Calculated properties

| Formula | System | Method | Remark | Initial-state Zr 3d core-level binding-energy shift relative to the perfect crystal (single atom 3.4 Å from the defect center, lower value of the 2 inequivalent sites at that distance) [eV] | Initial-state ΔEB(Zr 3d) w.r.t. perfect crystal (one atom at r = 3.4 Å from defect center, higher-valued of 2 site types at this r) [eV] | Initial-state Zr 3d core-level binding energy shift relative to pristine bulk for an atom 3.5 Å from the defect center (3rd highest value among 3 inequivalent site types at that distance) [eV] | Initial-state Zr 3d BE shift vs. pristine bulk (2-atom average, 3.5 Å from defect center, 2nd highest value of 3 site types there) [eV] | Initial-state ΔEB(Zr 3d), defective minus perfect crystal, for a single atom 3.5 Å from the defect centre (highest signed value of 3 site types there) [eV] | Zr 3d EB(defective) − EB(pristine) in the initial-state picture for an atom 4.0 Å from the defect centre [eV] |
|---|---|---|---|---|---|---|---|---|---|
| m-zirconium dioxide | Cd_{Zr} center, in the q = 0 charge state | DFT-r2SCAN | such values missed their lab check, which had only other elements | -0.20 | -0.10 | -0.19 | 0.03 | 0.10 | -0.27 |